Within transition-state theory on r2SCAN+rVV10, the reaction Si-N + NH3 → Si-NH2 + H-N of one molecule with one Si-N bond in a-Si₂N₂O (bond selected as typical, Si–N distance 1.72 Å, first shell of 4 N for the attacked Si and 3 Si for the leaving N, Si–N–Si angles involving the bond 118°, 128°) (remark: not checked against measurements; a learned potential made the glass; may be several orders of magnitude too high; the attacked bond doesn't fully break; no tunnelling or back reaction) is found to have a log10 of the rate constant in s⁻¹ (once the molecule is beside the bond, 25 °C) of -18.1 and a log10 of the rate per bond in s⁻¹ (in equilibrium with the gas at 1 bar, 25 °C) of -40.9.
Within harmonic transition-state theory on rev-vdW-DF2, SiBr₂* decomposition to SiBr* + Br* on the Si termination of C49-TiSi₂(021) in the a < c < b cell setting (remark: this method missed its lab check on barriers; the surface itself rearranges) is found to have a log10 of the forward rate constant in s⁻¹ (200 °C) of 10.3, a log10 of the forward rate constant in s⁻¹ (300 °C) of 10.7, a log10 of the forward rate constant in s⁻¹ (400 °C) of 11.0, a log10 of the backward rate constant in s⁻¹ (300 °C, per site at unit coverages) of 3.5 and a log10 of the reaction probability per collision from the gas (300 °C) of 0.0.
Within ωB97X-D3(BJ), gaseous TaF5(CO)⁺ (doublet, rearranged, cation of: carbonylpentafluorotantalum) is found to have a zero-point energy of 0.542 eV, a lowest harmonic wavenumber of 56 cm-1 and a highest harmonic wavenumber of 1827 cm-1.
Within PBE0-D3(BJ), the gas-phase reaction TaF4(NEtMe) → TaF4(NHMe) + C2H4 (remark: not checked against measurements) is found to have a reaction enthalpy at 298 K of 90.5 kJ/mol and a reaction entropy at 298 K and 1 bar of 157 J/(mol K).